formula & theory & remark & result \\
\hline
argon(110) (Fm-3m)/Bi$_2$Se$_3$O$_{10}$(110) (C2/c) & r²SCAN+rVV10 & - & interface separation energy 0.122 J m-2; minimum distance across the interface d$_{min}$ 3.27 Å; interface dipole Δ -0.0961 eV \\
I41/amd TiO2(101) on Cmcm Ta3N5(001), fit 2 & r²SCAN+rVV10 & - & interface separation energy 1.47 J m-2; minimum distance across the interface d$_{min}$ 1.90 Å; interface dipole Δ 1.04 eV \\
Pm-3m TbHg(111) on P63mc AlN(0001)A, fit 3 & r²SCAN+rVV10 & this method failed a lab check: work of separation & interface separation energy 3.35 J m-2 \\
Sr$_3$P$_4$(010) (Fdd2)/cadmium selenide (10-10) (P6$_3$mc) & r²SCAN+rVV10 & - & interface separation energy 0.903 J m-2; minimum distance across the interface d$_{min}$ 2.51 Å; interface dipole Δ -1.26 eV \\